Simulation summary

With rev-vdW-DF2//r2SCAN+rVV10, we obtain for the etch step (*Si)3Si(CH3) + HF(g) → (*Si)2SiF(CH3) + *SiH (HF breaking the Si-Si back bond) on (111)-oriented Si with 100% of its top-layer atoms carrying one CH3 apiece (1.15 nm² slab model) (remark: r2SCAN+rVV10 missed its lab check on barriers; a lower path may exist) an Ea (from the adsorbed state) of 2.21 eV, an ETS (relative to separated reactants) of 2.08 eV and a backward barrier of 1.91 eV.

With ωB97M-V//r2SCAN+rVV10, we obtain for the reaction O-H* + RuCpEt(CO)2 → O-Ru(C5H5)(CO)2* + C2H6 (first ligand exchange) on SiO2(101) surface (α-cristobalite) bearing 4.9 OH/nm² as single silanols (lateral cell area of 1.63 nm²) (remark: r2SCAN+rVV10 missed its lab check on barriers) an Ea from the adsorbed state of 1.30 eV, a TS energy vs. separated reactants of 0.56 eV, a backward barrier from the adsorbed products of 1.62 eV and an overall reaction barrier, maximum energy rise from any state to a subsequent state, including product desorption of 1.30 eV.